Computed values

According to SCAN+rVV10, ZnBeO2 [I-42d] ((100) biaxial strain, ε∥ = +1.5%, ε⊥ = 0) has a theoretical lowest direct band-gap energy E_dir of 3.153 eV.

According to DFT-r2SCAN, SnZr2N [P6_3/mmc] has a bulk resistivity at room temperature of 20.3 μΩ·cm.

At the PET-OMAD-S (machine-learned potential) level, AlNb2Zr [P4/mmm] (remark: without LO-TO splitting) shows an ω_max(Γ) of 321 1/cm.

At the OFR2 level, YBaB2O6 [R-3] shows a DOS near EF (about ±0.2 eV) of 0.867 states/eV per atom.

At the PBEsol+D3(BJ) level, GaAlSSe2 [Cc] shows a directionally averaged hole effective mass (harmonic mean) of 0.483 m0.

At the PET-OMat-S (machine-learned potential) level, GaMgPt2 [P4/mmm] (remark: without LO-TO splitting) shows an ω_max(Γ) of 271 1/cm.

At the DFT-HSE06 level, Heusler SnPd2Lu shows a theoretical electronic band gap of 0.00 eV. In experiments on it, the band gap is 0 eV (BiF3 type, a metal, no gap).

According to DFT-HSE06, Au5V [P2/m] ((001) biaxial strain, ε∥ = +1.5%, ε⊥ = 0) has a theoretical electronic band gap of 0.00 eV.